Relaxed structures from a DFT study of a vacancy of O in TiO2 (P42/mnm)

They can include metastable forms and reference structures, such as a clean host or a free molecule. Learned potentials proposed many of the starting structures, and made any amorphous part.

A periodic cell (O95Ti48, net moment 2 μB), relaxed in HSE06:
143
Lattice="0 9.1924 8.8595 9.1924 0 -8.8595 0 9.1924 -8.8595" pbc="T T T"
O 7.811 7.789 -14.777
Ti 9.166 9.112 -14.729
O 8.32 5.491 -13.295
O 5.493 8.304 -13.281
O 8.312 10.069 -13.297
Ti 9.173 13.739 -11.852
Ti 9.177 4.49 -11.794
O 7.802 7.787 -11.828
Ti 4.64 9.156 -11.849
Ti 9.124 9.2 -11.806
O 5.994 10.582 -11.815
O 7.773 12.376 -11.815
O 8.294 10.101 -10.357
Ti 6.835 11.418 -10.384
O 8.291 5.468 -10.324
Ti 6.895 6.913 -10.27
O 5.471 8.293 -10.322
O 3.699 10.073 -10.311
O 5.494 12.886 -10.334
O 8.287 14.672 -10.343
O 7.768 3.173 -8.854
Ti 4.669 4.562 -8.858
Ti 9.165 4.614 -8.883
O 5.963 5.969 -8.934
O 3.168 7.752 -8.851
O 7.811 7.828 -8.922
Ti 0.06 9.179 -8.879
O 7.791 12.383 -8.88
Ti 4.659 13.819 -8.865
Ti 9.091 13.769 -8.913
Ti 4.479 9.104 -8.847
O 1.406 10.589 -8.85
O 6.014 10.6 -8.839
O 3.197 12.37 -8.844
O 6.002 15.192 -8.84
Ti 2.137 6.728 -7.589
Ti 6.919 11.525 -7.479
O 8.309 0.89 -7.384
Ti 6.992 2.251 -7.38
O 5.472 3.722 -7.381
O 3.694 5.537 -7.374
O 8.286 5.465 -7.366
Ti 6.877 6.896 -7.372
O 0.946 8.281 -7.391
O 8.302 10.109 -7.381
Ti 2.248 11.486 -7.374
O 5.515 12.889 -7.384
O 8.331 14.695 -7.394
Ti 6.855 16.092 -7.369
O 5.419 8.277 -7.331
O 3.673 10.029 -7.339
O 6.006 1.409 -5.899
O 3.189 3.202 -5.896
O 7.78 3.189 -5.899
Ti 4.569 4.636 -5.932
O 1.54 6.132 -5.916
Ti 9.159 9.23 -5.918
Ti 4.814 9.416 -5.916
O 1.399 10.597 -5.906
O 6.066 10.651 -5.911
O 3.208 12.374 -5.914
O 7.823 12.418 -5.912
Ti 4.541 13.745 -5.904
Ti 9.12 13.723 -5.919
O 6.016 15.198 -5.914
O 5.965 5.957 -5.82
O 7.811 7.842 -5.833
Ti 6.851 2.373 -4.468
Ti 6.917 6.884 -4.497
O 5.444 8.29 -4.486
O 3.683 10.041 -4.489
O 3.715 0.901 -4.416
Ti 2.347 2.297 -4.426
O 0.906 3.722 -4.427
O 5.478 3.693 -4.414
O 3.677 5.517 -4.417
O 8.298 5.482 -4.429
O 0.932 8.283 -4.444
O 8.315 10.127 -4.423
Ti 2.256 11.426 -4.414
O 0.886 12.884 -4.429
O 5.508 12.889 -4.443
O 3.702 14.67 -4.443
Ti 6.894 16.005 -4.389
Ti 6.893 11.555 -4.337
Ti 2.134 6.734 -4.234
O 3.192 7.783 -3.035
Ti 4.522 9.089 -2.985
O 1.412 10.592 -2.964
O 6.012 10.603 -2.979
O 3.199 12.37 -2.969
Ti 4.54 13.8 -2.958
O 1.395 15.193 -2.966
O 6.003 15.18 -2.979
O 3.202 16.984 -2.976
O 3.19 3.193 -2.938
Ti 4.652 4.683 -2.941
O 1.329 5.939 -2.9
O 5.99 6.006 -2.934
O 7.782 7.806 -2.939
O 7.78 12.385 -2.931
Ti 2.318 16.072 -1.647
Ti 2.395 2.321 -1.462
O 0.881 3.691 -1.464
O 3.717 5.487 -1.459
Ti 6.941 6.989 -1.507
O 0.906 8.323 -1.47
O 5.474 8.302 -1.492
O 3.697 10.072 -1.492
O 8.301 10.089 -1.47
Ti 2.3 11.522 -1.458
O 0.877 12.883 -1.49
O 5.476 12.869 -1.483
O 3.689 14.68 -1.513
O 0.91 17.498 -1.483
Ti 2.305 6.91 -1.408
Ti 6.836 11.419 -1.431
O 1.365 15.142 -0.089
O 7.799 7.794 -0.006
Ti 0.037 9.154 0.003
Ti 4.548 9.219 -0.013
O 1.41 10.612 0.003
O 6 10.59 0.013
O 3.185 12.392 -0.013
O 1.363 5.963 0.088
O 3.235 7.831 0.09
Ti 2.317 6.871 1.411
O 0.88 3.679 1.498
O 3.706 5.482 1.48
O 0.885 8.309 1.478
O 5.506 8.317 1.488
O 3.722 10.104 1.486
Ti 2.252 11.528 1.486
O 0.914 12.923 1.475
Ti 0.021 4.617 2.922
Ti 4.616 9.217 2.923
O 1.391 5.997 2.966
O 3.197 7.798 2.97
O 1.414 10.614 2.956
Ti 2.262 6.949 4.323
O 0.906 8.316 4.433
Ti 0.038 9.268 5.895
O 1.407 10.602 5.91

A periodic cell (O95Ti48, charge +2), relaxed in HSE06:
143
Lattice="0 9.1924 8.8595 9.1924 0 -8.8595 0 9.1924 -8.8595" pbc="T T T"
O 7.804 7.789 -14.767
Ti 9.165 9.107 -14.741
O 8.328 5.505 -13.288
O 5.491 8.305 -13.285
O 8.32 10.063 -13.289
Ti 9.188 4.481 -11.774
O 7.8 7.783 -11.803
Ti 4.655 9.156 -11.828
Ti 9.186 9.272 -11.832
O 5.992 10.591 -11.82
O 7.776 12.374 -11.819
Ti 9.188 13.724 -11.815
Ti 6.86 11.389 -10.369
O 8.294 5.475 -10.32
Ti 6.954 6.95 -10.334
O 5.477 8.294 -10.325
O 3.699 10.069 -10.314
O 8.29 10.087 -10.348
O 5.487 12.898 -10.339
O 8.288 14.672 -10.349
O 7.778 3.178 -8.852
Ti 4.676 4.571 -8.85
Ti 9.127 4.593 -8.856
O 5.997 6.005 -8.852
O 7.777 7.799 -8.851
Ti 0.063 9.171 -8.887
O 7.789 12.381 -8.882
Ti 4.645 13.76 -8.881
Ti 9.078 13.783 -8.898
O 6.006 15.196 -8.853
O 3.162 7.753 -8.848
Ti 4.479 9.118 -8.841
O 1.408 10.591 -8.849
O 6.011 10.603 -8.839
O 3.205 12.372 -8.85
Ti 2.135 6.724 -7.58
Ti 6.928 11.524 -7.469
O 8.307 0.886 -7.38
Ti 6.997 2.238 -7.364
O 5.467 3.723 -7.382
O 3.688 5.536 -7.372
O 8.297 5.486 -7.377
Ti 6.841 6.875 -7.375
O 0.941 8.28 -7.386
O 8.301 10.108 -7.378
Ti 2.23 11.472 -7.382
O 5.515 12.895 -7.385
O 8.327 14.696 -7.392
Ti 6.83 16.076 -7.388
O 5.432 8.27 -7.333
O 3.676 10.02 -7.336
O 6.006 1.409 -5.905
O 3.195 3.207 -5.9
O 7.785 3.189 -5.905
Ti 4.524 4.594 -5.938
O 6.009 5.993 -5.904
O 1.529 6.127 -5.906
O 7.772 7.809 -5.903
Ti 9.142 9.199 -5.932
Ti 4.815 9.407 -5.906
O 1.399 10.605 -5.907
O 6.058 10.653 -5.906
O 3.214 12.367 -5.906
O 7.822 12.418 -5.906
Ti 4.565 13.732 -5.889
Ti 9.132 13.723 -5.906
O 6.019 15.195 -5.908
O 5.427 8.275 -4.475
O 3.675 10.027 -4.479
O 3.711 0.895 -4.427
Ti 6.834 2.399 -4.447
O 0.91 3.733 -4.421
O 5.484 3.712 -4.429
O 3.686 5.54 -4.428
O 8.298 5.488 -4.438
Ti 6.925 6.855 -4.44
O 0.94 8.284 -4.437
O 8.301 10.113 -4.428
Ti 2.293 11.445 -4.439
O 0.891 12.892 -4.435
O 5.513 12.897 -4.434
O 3.714 14.669 -4.436
Ti 6.931 16.013 -4.424
Ti 6.914 11.54 -4.343
Ti 2.129 6.731 -4.231
O 5.996 6.005 -2.962
O 3.159 7.757 -2.963
O 7.775 7.8 -2.963
Ti 4.524 9.073 -2.974
O 1.41 10.593 -2.959
O 6.007 10.607 -2.973
O 3.203 12.371 -2.961
Ti 4.581 13.858 -2.975
O 1.408 15.199 -2.967
O 6.012 15.19 -2.958
O 3.195 16.987 -2.979
O 3.195 3.195 -2.945
Ti 4.615 4.683 -2.935
O 1.358 5.961 -2.864
O 7.786 12.384 -2.93
Ti 2.344 16.072 -1.616
Ti 2.39 2.324 -1.479
O 0.884 3.691 -1.463
O 3.712 5.499 -1.465
Ti 6.919 6.989 -1.48
O 0.911 8.301 -1.453
O 5.474 8.295 -1.498
O 3.698 10.073 -1.486
O 8.301 10.084 -1.473
Ti 2.354 11.549 -1.481
O 0.88 12.889 -1.492
O 5.492 12.885 -1.464
O 3.707 14.697 -1.499
O 0.904 17.5 -1.486
Ti 6.808 11.44 -1.443
Ti 2.292 6.93 -1.335
O 1.366 15.145 -0.088
O 1.411 6.002 0.016
O 3.199 7.79 0.028
O 7.794 7.793 -0.009
Ti 0.064 9.16 0.017
Ti 4.557 9.254 0.016
O 1.401 10.608 0.006
O 5.996 10.586 0.009
O 3.188 12.396 -0.009
O 0.89 3.699 1.487
O 3.703 5.485 1.487
Ti 2.365 6.828 1.524
O 0.882 8.31 1.484
O 5.489 8.305 1.476
O 3.71 10.087 1.473
Ti 2.219 11.515 1.466
O 0.91 12.924 1.477
Ti 0.012 4.598 2.951
O 1.402 5.999 2.954
O 3.187 7.785 2.954
Ti 4.633 9.219 2.951
O 1.406 10.614 2.956
Ti 2.223 6.968 4.387
O 0.89 8.302 4.424
Ti 2.332 11.457 4.426
Ti 0.005 9.273 5.915
O 1.407 10.602 5.902

A periodic cell (O95Ti48, charge +2), relaxed in HSE06:
143
Lattice="0 9.1924 8.8595 9.1924 0 -8.8595 0 9.1924 -8.8595" pbc="T T T"
O 7.805 7.79 -14.775
Ti 9.19 9.123 -14.732
O 8.33 5.506 -13.291
O 5.493 8.306 -13.288
O 8.321 10.062 -13.293
Ti 9.188 4.482 -11.78
O 7.801 7.784 -11.807
Ti 4.658 9.154 -11.835
Ti 9.17 9.27 -11.82
O 5.992 10.592 -11.824
O 7.776 12.374 -11.823
Ti 9.19 13.723 -11.822
O 8.29 10.089 -10.352
Ti 6.848 11.402 -10.374
O 8.289 14.673 -10.351
O 8.295 5.476 -10.322
Ti 6.953 6.951 -10.324
O 5.478 8.294 -10.328
O 3.701 10.07 -10.316
O 5.489 12.897 -10.343
O 7.779 3.18 -8.856
Ti 9.129 4.592 -8.863
O 6 6.007 -8.857
O 3.163 7.755 -8.853
O 7.778 7.8 -8.855
Ti 0.088 9.205 -8.876
O 1.411 10.592 -8.854
O 3.206 12.372 -8.852
O 7.79 12.382 -8.886
Ti 4.677 13.792 -8.866
Ti 9.079 13.784 -8.904
O 6.008 15.196 -8.858
Ti 4.677 4.585 -8.839
Ti 4.479 9.121 -8.845
O 6.013 10.603 -8.843
Ti 2.138 6.724 -7.585
Ti 6.942 11.513 -7.474
O 8.311 0.888 -7.387
Ti 6.998 2.239 -7.369
O 5.47 3.724 -7.386
O 3.69 5.535 -7.378
O 8.298 5.486 -7.379
Ti 6.846 6.885 -7.366
O 0.946 8.282 -7.388
O 8.303 10.108 -7.382
Ti 2.259 11.512 -7.366
O 5.519 12.897 -7.388
O 8.331 14.698 -7.394
Ti 6.861 16.115 -7.372
O 5.432 8.27 -7.335
O 3.68 10.023 -7.339
O 6.007 1.409 -5.91
O 3.195 3.207 -5.909
O 7.787 3.189 -5.91
Ti 4.51 4.571 -5.929
O 6.011 5.994 -5.908
O 1.532 6.125 -5.91
O 7.773 7.81 -5.91
Ti 9.132 9.166 -5.922
Ti 4.813 9.41 -5.91
O 1.399 10.605 -5.911
O 6.059 10.654 -5.91
O 3.215 12.368 -5.913
O 7.824 12.418 -5.91
Ti 4.597 13.74 -5.879
Ti 9.13 13.727 -5.911
O 6.02 15.194 -5.912
Ti 6.835 2.401 -4.453
O 5.426 8.273 -4.479
O 3.676 10.029 -4.481
O 3.711 0.892 -4.431
O 0.91 3.731 -4.423
O 5.484 3.71 -4.435
O 3.685 5.537 -4.431
O 8.298 5.486 -4.441
Ti 6.885 6.826 -4.424
O 0.942 8.283 -4.444
O 8.3 10.111 -4.431
Ti 2.284 11.44 -4.428
O 0.892 12.893 -4.438
O 5.514 12.896 -4.438
O 3.716 14.669 -4.44
Ti 6.924 16.009 -4.413
Ti 6.926 11.529 -4.347
Ti 2.13 6.73 -4.236
O 5.996 6.003 -2.966
O 3.159 7.758 -2.968
O 7.776 7.8 -2.966
Ti 4.524 9.074 -2.978
O 1.41 10.592 -2.964
O 6.008 10.607 -2.977
O 3.204 12.371 -2.965
Ti 4.568 13.853 -2.968
O 1.408 15.199 -2.972
O 6.013 15.189 -2.963
O 3.196 16.987 -2.984
O 3.197 3.197 -2.947
Ti 4.579 4.658 -2.923
O 1.359 5.962 -2.868
Ti 9.167 9.244 -2.93
O 7.786 12.385 -2.934
Ti 2.337 16.08 -1.621
Ti 2.394 2.325 -1.465
O 0.885 3.692 -1.466
O 3.713 5.5 -1.47
Ti 6.921 6.987 -1.467
O 0.91 8.303 -1.458
O 5.475 8.296 -1.5
O 3.7 10.073 -1.489
O 8.303 10.084 -1.476
Ti 2.353 11.551 -1.471
O 0.881 12.89 -1.495
O 5.492 12.886 -1.468
O 3.706 14.699 -1.503
O 0.904 17.501 -1.491
Ti 6.797 11.453 -1.448
Ti 2.286 6.938 -1.34
O 1.367 15.146 -0.092
O 1.412 6.004 0.011
O 3.2 7.791 0.023
O 7.794 7.792 -0.011
Ti 0.07 9.173 0.025
Ti 4.561 9.252 0.009
O 1.404 10.609 0.001
O 5.997 10.588 0.005
O 3.19 12.397 -0.013
O 0.893 3.702 1.484
O 3.708 5.487 1.48
Ti 2.372 6.822 1.517
O 0.884 8.31 1.48
O 5.493 8.307 1.473
O 3.711 10.086 1.47
Ti 2.223 11.522 1.477
O 0.911 12.923 1.474
Ti 0.006 4.605 2.946
O 1.404 5.998 2.949
O 3.191 7.784 2.95
Ti 4.627 9.227 2.947
O 1.408 10.615 2.952
Ti 2.23 6.964 4.38
O 0.89 8.299 4.417
Ti 2.294 11.427 4.442
O 1.408 10.601 5.896

A periodic cell (O95Ti48, charge +1, net moment 1 μB), relaxed in HSE06:
143
Lattice="0 9.1924 8.8595 9.1924 0 -8.8595 0 9.1924 -8.8595" pbc="T T T"
O 7.806 7.789 -14.775
O 8.318 5.499 -13.299
O 5.497 8.306 -13.283
O 8.312 10.069 -13.297
Ti 4.648 9.15 -11.856
Ti 9.185 4.483 -11.798
O 7.798 7.783 -11.808
Ti 9.166 9.259 -11.788
O 5.989 10.59 -11.823
O 7.775 12.375 -11.821
Ti 9.182 13.732 -11.844
O 8.288 10.093 -10.351
Ti 6.82 11.427 -10.389
O 8.282 14.675 -10.35
O 8.289 5.476 -10.326
Ti 6.932 6.955 -10.315
O 5.479 8.293 -10.327
O 3.697 10.075 -10.314
O 5.492 12.891 -10.347
O 7.772 3.174 -8.858
Ti 9.162 4.623 -8.891
O 5.997 6.008 -8.861
O 3.165 7.758 -8.855
O 7.777 7.798 -8.853
Ti 0.078 9.213 -8.851
O 1.408 10.593 -8.86
O 3.198 12.373 -8.851
O 7.789 12.386 -8.888
Ti 9.079 13.782 -8.913
Ti 4.672 4.584 -8.837
Ti 4.476 9.109 -8.848
O 6.011 10.605 -8.845
Ti 4.665 13.818 -8.835
Ti 2.142 6.724 -7.596
Ti 6.954 11.495 -7.485
O 8.311 0.889 -7.391
Ti 6.982 2.266 -7.389
O 5.473 3.721 -7.388
O 3.692 5.534 -7.383
O 8.276 5.477 -7.369
Ti 6.859 6.877 -7.356
O 0.942 8.286 -7.396
O 8.302 10.111 -7.385
Ti 2.259 11.52 -7.358
O 5.515 12.902 -7.389
O 8.329 14.7 -7.398
Ti 6.869 16.13 -7.357
O 5.433 8.271 -7.339
O 3.678 10.026 -7.342
O 6.007 1.411 -5.904
O 3.192 3.209 -5.908
O 7.784 3.189 -5.907
Ti 4.513 4.579 -5.909
O 6.003 5.998 -5.905
O 1.538 6.133 -5.923
O 7.776 7.805 -5.917
Ti 0.001 9.144 -5.856
Ti 9.139 9.17 -5.888
Ti 4.817 9.415 -5.92
O 1.4 10.6 -5.909
O 6.061 10.658 -5.918
O 3.207 12.375 -5.916
O 7.822 12.42 -5.916
Ti 9.122 13.721 -5.926
Ti 4.59 13.759 -5.893
O 6.016 15.2 -5.913
Ti 6.856 2.379 -4.474
O 5.445 8.286 -4.49
O 3.687 10.048 -4.492
O 3.71 0.899 -4.424
O 0.903 3.719 -4.432
O 5.483 3.709 -4.437
O 3.686 5.524 -4.435
O 8.289 5.485 -4.436
Ti 6.88 6.835 -4.415
O 0.93 8.287 -4.448
O 8.3 10.106 -4.438
Ti 2.283 11.447 -4.417
O 0.888 12.888 -4.434
O 5.511 12.897 -4.444
O 3.709 14.677 -4.442
Ti 6.922 16.012 -4.405
Ti 6.899 11.547 -4.344
Ti 2.13 6.74 -4.244
O 5.99 6.008 -2.967
O 3.188 7.788 -3.041
O 7.773 7.799 -2.966
Ti 4.522 9.087 -2.992
O 1.409 10.592 -2.968
O 6.008 10.611 -2.982
O 3.2 12.374 -2.968
O 1.397 15.192 -2.969
O 6.01 15.189 -2.964
O 3.197 16.991 -2.983
O 3.193 3.197 -2.948
Ti 4.59 4.635 -2.919
O 1.33 5.94 -2.911
Ti 9.181 9.228 -2.937
O 7.782 12.384 -2.939
Ti 4.569 13.842 -2.941
Ti 2.305 16.087 -1.654
Ti 2.397 2.31 -1.452
O 0.879 3.693 -1.468
O 3.717 5.489 -1.473
Ti 6.917 6.982 -1.459
O 0.891 8.319 -1.463
O 5.475 8.3 -1.499
O 3.697 10.078 -1.495
O 8.297 10.085 -1.482
Ti 2.333 11.557 -1.46
O 0.879 12.886 -1.495
O 5.486 12.892 -1.475
O 3.705 14.696 -1.508
O 0.901 17.499 -1.495
Ti 2.304 6.91 -1.415
Ti 6.824 11.433 -1.438
O 1.365 15.144 -0.096
O 6.005 6.009 -0.002
O 7.794 7.794 -0.014
Ti 0.062 9.176 0.019
Ti 4.538 9.229 -0.017
O 1.407 10.61 0.001
O 5.999 10.594 0.005
O 3.188 12.399 -0.015
O 1.365 5.962 0.084
O 3.235 7.833 0.081
Ti 2.324 6.871 1.404
O 0.881 3.684 1.494
O 3.715 5.484 1.473
O 0.888 8.309 1.473
O 5.51 8.318 1.483
O 3.719 10.106 1.481
Ti 2.234 11.52 1.489
O 0.91 12.921 1.471
Ti 0.021 4.623 2.926
Ti 4.618 9.227 2.922
O 1.41 10.612 2.949
O 1.395 5.993 2.959
O 3.199 7.798 2.965
Ti 2.28 6.935 4.314
O 0.885 8.304 4.414
Ti 2.296 11.432 4.452
O 1.404 10.6 5.897
